Calculated properties

Q: What does LAK give for interstitial Cl in a stack of amorphous HfO2 between Ru(0001) electrodes (1.8 Å from the electrode's outer plane at interface 1, 10.5×10¹³ per cm²) (remark: one site in one model)?
A: The Bader charge transfer from defect to electrode, in electrons gained by the electrode is -0.46 and the Bader effective charge of the Cl atom (negative = electrons gained) is -0.53 e.

Q: What does rev-vdW-DF2//r²SCAN+rVV10 give for the etch step (*Si)Si(OH)3 + H2O(g) → *SiH + Si(OH)4(g) (H2O breaking the last Si-Si back bond; once the site has reacted with 2 H2O) on (100) surface of Si0.5Ge0.5 in the 2×1 reconstruction with one H at each end of every dimer (initial-state bond distances at the Si site: 1.63, 1.64 and 1.64 Å to O, 2.35 Å to another Si, with the 2.35 Å bond breaking, surface cell of 1.22 nm²) (remark: not checked against measurements; one random arrangement of the alloy)?
A: The adsorption energy E_ads before reaction (negative = exothermic) is -0.42 eV.

Q: What does transition-state theory with Eckart tunneling on PBE0-D3(BJ)//ωB97X-D3(BJ) give for the reaction Sc(N(CH3)2)3(g) + Si2H6(g) → Sc(N(CH3)2)2(SiH3)(g) + SiH3N(CH3)2(g) (remark: not checked against measurements; overstated, as the saddle lies below the reactants)?
A: The log10 of the high-pressure-limit rate constant (cm³ molecule⁻¹ s⁻¹) at 100 °C is -14.1, the log10 of the high-pressure-limit rate constant (cm³ molecule⁻¹ s⁻¹) at 200 °C is -13.8, the log10 of the high-pressure-limit rate constant (cm³ molecule⁻¹ s⁻¹) at 300 °C is -14.1 and the log10 of the high-pressure-limit rate constant (cm³ molecule⁻¹ s⁻¹) at 400 °C is -14.2.

Q: What does r²SCAN+rVV10 give for the band of the symmetric Si-C stretch of CH3 bonded to Si (one mode per cell) at the reacting site before the step O-H* + O-SiMe2(NMe2)* → (O)2SiMe2* + HNMe2 (earlier: SiMe2(NMe2)2 binds at O-H and loses NMe2 as HNMe2) on amorphous InGaZnO4 with 6.9 OH/nm² (supercell cross-section 1.2 nm²) (remark: not checked against measurements; one small patch, and a learned potential made the glass)?
A: The surface-normal component of the infrared intensity per cell is 1.1 km/mol.

Task: estimate the r²SCAN result for a Si dangling bond (backed by two O and one Si) near the interface of SiO2 on Si0.75Ge0.25(110) strained to Si (1.4 Å into the amorphous SiO2 from interface 1, total charge 0, reaction: Si-H + NH3 → Si-NH2 + H2) (remark: one path at one site in one model; an end point may not be fully relaxed; more than one step, with one saddle converged; not checked against measurements).
Answer: transition state (TS) energy with the non-interacting neutral passivated defect and NH3 gas molecule as the reference 1.09 eV

Q: What does PBE0-D3(BJ) on r²SCAN+rVV10 geometries give for one N2 molecule in amorphous SiO_x (x = 1.5) in a supercell of composition Si44O66 (at one cell's bottleneck, in a ring of 8 Si and 6 O atoms, centred 2.07 Å from the nearest atom of the undisturbed glass, closest contact N to O 2.44 Å) (remark: not checked against measurements; the glass is a bond-switching model; the top is approximate, as no saddle converged)?
A: The bottleneck energy of the easiest permeation path through the glass, relative to the permeant in vacuum is 1.37 eV and the percolation barrier for diffusion through the glass, measured from the deepest site is 1.65 eV.

Q: What does binary-encounter-Bethe (BEB) theory on G0W0 levels//ωB97X-D3(BJ) give for gaseous SnH3Ph (name: trihydrido(phenyl)tin) (remark: not checked against measurements)?
A: The peak position of the electron-impact ionization cross section is 66 eV.

Q: What does DD-PBE0 on HSE06 geometries give for W on Hf's site next to interstitial O in monoclinic HfO2 (space group P21/c) (charge -1, spin 1/2, about C1 symmetry, nucleus: O with 1 W at 2.05 Å, 2 Hf at 2.06 to 2.09 Å and 1 O at 2.33 Å, 2.05 Å from the atom with the most spin) (remark: the sign means little, as η is near 1)?
A: The ¹⁷O quadrupole coupling constant is 3.68 MHz.

Q: What does HSE give for N on a lattice site neighboring Sn on a lattice site in diamond cubic Si (space group Fd-3m) (total spin moment of 1 μB in the 0 charge state and 0 μB in the -1 charge state) (remark: such energies were too low in their lab check)?
A: The vertical optical transition energy for electron ionization at q = -1 is 0.46 eV and the vertical transition energy for radiative hole capture, initial charge state -1 is 0.68 eV.

Q: What does r²SCAN+rVV10 give for one Ne atom in amorphous Zr2Al2O7 (remark: not checked against measurements; a learned potential made the glass; in some cells counted from a lower form of the glass)?
A: The median permeation barrier over 5 cells (highest point on the lowest-barrier path through the glass, relative to the free gas) is 2.84 eV, the median ZPE-corrected permeation barrier over 5 cells, from the free gas to the highest point of the easiest path through the amorphous network is 2.89 eV, the overall diffusion barrier along the optimal minimum-energy path (MEP) through the glass, referenced to the lowest-energy site (5-cell median) is 2.48 eV and the E_diff incl. ZPE (top of easiest path through the glass vs. lowest site, median of 5 cells) is 2.49 eV.

Q: What does r²SCAN give for solute Y atoms in orthorhombic IrSi (space group Pnma) (chemical-potential range limited by precipitation of the pure elements or by vacancies forming spontaneously, without other compounds as competing phases) (remark: this method missed its lab check; this route is in doubt)?
A: The equilibrium E_a for Ir-vacancy-assisted diffusion from the ground-state site, Ir-rich is 4.36 eV and the equilibrium activation energy Q for diffusion via Ir vacancies in the Si-rich limit, measured from its lowest-energy site is 2.03 eV.

Q: What does RPBE on r²SCAN+rVV10 geometries give for a short-circuited Pt(111)/wurtzite Al0.67Sc0.33N(0001)/Pt(111) capacitor (8 cation planes, ordered alloy with zigzag chains of the minority cation, fcc Pt strained to the film, abrupt single-domain model, first metal plane of the top electrode replaced by Al, polarization pointing toward the top interface) (remark: the same calculation in HSE06 missed its lab check; an electrode reconstructed)?
A: The electron barrier height for polarization directed away from the interface is 1.56 eV, the n-type Schottky barrier with polarisation pointing towards the interface is 1.22 eV, the Schottky barrier for holes Φ_Bp (P away from the contact) is 1.30 eV and the hole barrier Φ_h at the interface with positive bound polarization charge is 1.64 eV.